Calculated properties

Crystal, Case, Functional, Remark, Result
a-Al2O3 with OH coverage of 7.2 nm⁻², "Cl atom (no bond to the surface; accepting 3 H bonds from O) of reacted SiMeCl3 (split into CH3Cl2Si (on O) and Cl (with no bond to the surface)), θ = 0.90 nm⁻²", HSE06 ΔSCF on r2SCAN+rVV10 geometries, "its lab check passed, but had no case like this; one small patch, and a learned potential made the glass; the surface is metastable, as it has a lower form; other products may be lower", "core-level Cl 2p3/2 binding energy (from the vacuum level of the adsorbate-free surface, calibrated to one measured line) 203.05 eV"
bare (001) surface of C54-TiSi2, "Cl atom (bonded to Si, and to Ti of the surface; Cl-Si 2.17 Å, Cl-surface Ti 2.64 Å) of intact adsorbed Si2Cl6, θ = 0.64 nm⁻²", RPBE ΔSCF on r2SCAN+rVV10 geometries, "its lab check passed, but had no case like this; the thin slab distorts; the surface is metastable, as it has a lower form; partly dissociated, with a bond stretched by over 18%; at best metastable, as a reacted form is lower; a bond of the surface opens", "core-level Cl 2p3/2 binding energy (from the Fermi level, calibrated to one measured line) 199.86 eV"
clean NiSi(010) surface (indexed in Pnma with b as the shortest axis), "Cl atom (bonded to Si) of intact adsorbed SiCl4, θ = 0.89 nm⁻²", PBEsol ΔSCF on r2SCAN+rVV10 geometries, "its lab check passed, but had no case like this; the thin slab distorts; the surface is metastable, as it has a lower form; at best metastable, as a reacted form is lower; a charge-transfer final state, so the main line may lie higher", "core-level Cl 2p3/2 binding energy (from the Fermi level, calibrated to one measured line) 199.50 eV"
α-cristobalite SiO2(101) with 4.9 single silanols per nm², "Cl atom (bonded to B; accepting an H bond from O; one of 2 alike) of intact adsorbed BCl3, coverage 0.61 per nm²", PBEsol ΔSCF on r2SCAN+rVV10 geometries, "its lab check passed, but had no case like this", "core-level Cl 2p3/2 binding energy (from the vacuum level of the adsorbate-free surface, calibrated to one measured line) 205.03 eV"
bare NiAl(110), "Cl atom (bonded to In, and to Al of the surface; one of 2 alike) of intact adsorbed InCl3, coverage 1.08 per nm²", PBEsol ΔSCF on r2SCAN+rVV10 geometries, "its lab check passed, but had no case like this", "core-level Cl 2p3/2 binding energy (from the Fermi level, calibrated to one measured line) 198.34 eV"
"Si(100)-(2×1), with one H on each dimer atom", "Cl atom (bonded to Ga; one of 3 alike) of intact adsorbed GaCl3, coverage 0.85 per nm²", PBEsol ΔSCF on r2SCAN+rVV10 geometries, "its lab check passed, but had no case like this; at best metastable, as a reacted form is lower", "core-level Cl 2p3/2 binding energy (from the vacuum level of the adsorbate-free surface, calibrated to one measured line) 203.78 eV"
"bare CoSi2(111), ending in a Si-Co-Si trilayer", "Cl atom (in Cl2W; bonded to W) of reacted WCl5 (split into Cl2W (on Co and Si), 2 × Cl (on Si) and Cl (on Co and Si)), coverage 0.91 per nm²", RPBE ΔSCF on r2SCAN+rVV10 geometries, "its lab check passed, but had no case like this; other products may be lower", "core-level Cl 2p3/2 binding energy (from the Fermi level, calibrated to one measured line) 198.04 eV"
bare Mo(110), "Cl atom (bonded to 3 Mo of the surface; one of 2 alike) of reacted SiCl2 (split into Si (on Mo) and 2 × Cl (on Mo)), coverage 0.89 per nm²", PBEsol ΔSCF on r2SCAN+rVV10 geometries, "its lab check passed, but had no case like this; other products may be lower", "core-level Cl 2p3/2 binding energy (from the Fermi level, calibrated to one measured line) 199.39 eV"